Calculated properties

Calculations on a Co substitutional in diamond-cubic Ge [Fd-3m, #227] (at the measured lattice, charge -1, spin 1, about C3v symmetry, nucleus: Ge with 4 Ge at 2.45 to 2.47 Å, 3.97 Å from the atom with the most spin, mean of 3 alike) with r2SCAN on HSE06 geometries (remark: sensitive to the k-mesh; the isotropic part lacks core polarization) yield a ⁷³Ge isotropic HF parameter a of -4.10 MHz and a ⁷³Ge dipolar hyperfine constant T (A∥ = a_iso + 2T) of 0.34 MHz.
Calculations on the aqueous cleavage of the Si-O bond of Si(OSiH3)F2-OSiH3 (a cluster model of SiO2) by water (no further explicit waters, etchant at 1 mol/L, direct path with no adduct) with DLPNO-CCSD(T)/CBS//B3LYP-D4 plus ωB97M-V/SMD solvation (remark: this method missed its lab check) yield a largest free energy barrier at 25 °C measured from the reactants or any preceding minimum of 138.8 kJ/mol and a log10 of the per-bond transition state theory rate in s⁻¹ at 25 °C in pure H2O of -11.5.
With ωB97X-D3(BJ), we obtain for a ligand-exchange intermediate for Ni(CH3)Cl(g) + Al(CH3)3(g) → Ni(CH3)2(g) + Al(CH3)2Cl(g) (total spin 1, having the pre-existing bonds as well as the new ones) an α minus β electron population on the first reactant's atoms of 1.83.
With ωB97M-V//ωB97X-D3(BJ), we obtain for the gas-phase dissociation Sb(OH)(OiPr)2⁻ → Sb(OiPr)2 + OH⁻ (remark: not checked against measurements) a 0 K dissociation energy of 2.49 eV.